First-principles data

We ran PET-OMat-S (machine-learned potential) on Ag5NiSn2 [Pmmn, no. 59] (-0.8% biaxial strain parallel to (100)) and found that its average volume per atom is 18.2 Å³ per atom. We ran DFT (r2SCAN) on Mg2ZnSi2 [P2/c, no. 13] and found that its average volume per atom is 19.0 Å³ per atom. We ran DFT (r2SCAN) on beta-PdCu (6 GPa) (remark: doubtful) and found that its average DOS within approximately ±0.2 eV of the Fermi level is 0.563 states/eV per atom. When ordered In0.5Ga1.5O3 [R3, no. 146] (+2% biaxial strain parallel to (0001)) is calculated with GFN1-xTB (tight binding), the average volume per atom is 11.3 Å³ per atom. When Si2VMo2N5 [R3m, no. 160] (+1.5% uniaxial deformation along [0001], cell otherwise fixed) is calculated with DFT-LDA, the average DOS within approximately ±0.2 eV of the Fermi level is 0.428 states/eV per atom. We ran DFT (PBE) on an atomically thin sheet of ordered Hf0.4Zr0.6S2 and found that its lowest ω_opt(Γ) (< 0 if imaginary) is 26.47 cm^-1. We ran DFT (PBEsol) on TiSi2O6 [C222, no. 21] (uniaxial strain ∥ [100]: -1%) and found that its strain energy E_s is 0.525 meV atom⁻¹ and its stress along the uniaxial loading direction (positive for tension) is -1.022 GPa. When Cu4Zn4AsP3 [P-43m] (-1.5% biaxial strain in the (001) plane) is calculated with r2SCAN+rVV10, the average volume per atom is 15.0 Å³ per atom. When ordered Sn0.25Si0.75O2 [C2/m, no. 12] (+4.5% shear, axes [100] and [010]) is calculated with DFT (PBE), the calculated minimum direct band gap is 3.020 eV. When CoNi2Cu [R3m] is calculated with EAM (force field), the C44 is 63.97 GPa, the Poisson's ratio (Hill) is 0.300, the longitudinal sound velocity v_l (polycrystalline) is 5.414 km s⁻¹, the polycrystalline transverse sound velocity is 2.892 km s⁻¹ and the Debye temperature Θ_D from the average sound velocity is 430.3 K. When Cd2ZnTe3 [Cmc21, no. 36] (+2% biaxial strain parallel to (010)) is calculated with DFT (PBEsol), the electron effective mass is 0.06 m0. Experiment gives Fe (Fm-3m) a C12 of 122 GPa (fcc, 1428 K) and an ordered moment of 0.7 μB (γ, for Fe, neutron diffraction). When gamma-Fe is calculated with DFT (PBE) (remark: not the ground state), the C12 is 151.5 GPa and the largest local magnetic moment (spin contribution) is 1.005 μB. When W2MoN3 [Amm2, no. 38] (+2% biaxial strain parallel to (001)) is calculated with DFT (PBEsol), the average DOS within approximately ±0.2 eV of the Fermi level is 0.537 states/eV per atom, the strain energy E_s is 19.53 meV atom⁻¹ and the average in-plane stress (σ_xx + σ_yy)/2 (tensile > 0) is 15.28 GPa. We ran RPBE on NbTa5IrPt [Pmm2, no. 25] and found that its calculated band gap is 0.00 eV. When Ag4CuAuIn2 [Pmm2, no. 25] (in the Ag4CuNiIn2 lattice) is calculated with WC, the average DOS within approximately ±0.2 eV of the Fermi level is 0.307 states/eV per atom. When GeSc4Te7 [P-3m1, no. 164] is calculated with r2SCAN+rVV10, the lowest ω_opt(Γ) (< 0 if imaginary) is 15.85 cm^-1. We ran HSE06@PBE on GaAl2BAs4 [Cm, no. 8] (uniaxial strain ∥ [100]: +2.4%) and found that its calculated band gap is 0.92 eV. We ran DFT (PBE) on V3Mn3Ga2N2 [P-4m2] (-1.5% biaxial strain in the (110) plane) and found that its ε_⊥ (normal to the (110) plane) is 1.387 %. When ordered WS0.5Se1.5 [P3m1, no. 156] is calculated with HSE06@PBE, the calculated band gap is 1.22 eV. When CdZnGe2O6 [R3, no. 146] is calculated with DFT (PBEsol), the average volume per atom is 10.6 Å³ per atom. When Al2PCl [Pmn21] is calculated with DFT (PBE), the lowest ω_opt(Γ) (< 0 if imaginary) is 47.93 cm^-1, the average ε_∞ is 6.944 and the polarization-averaged long-wavelength refractive index is 2.635. When an atomically thin sheet of NbSe2 (biaxial in-plane strain ε = +0.75%) is calculated with DFT (r2SCAN), the average DOS within approximately ±0.2 eV of the Fermi level is 0.917 states/eV per atom, the strain energy E_s is 1.101 meV atom⁻¹ and the mean in-plane 2D stress (positive = tensile) is 0.946 N/m. We ran DFT (PBEsol) on Co2PtNiSi4 [Pm] (+2.4% uniaxial strain along [010], other dimensions held) and found that its average DOS within approximately ±0.2 eV of the Fermi level is 0.221 states/eV per atom, its strain energy E_s is 5.094 meV atom⁻¹ and its stress along the uniaxial loading direction (positive for tension) is 5.869 GPa. We ran revPBE on TaSiC2 [Pmm2] and found that its calculated band gap is 0.00 eV.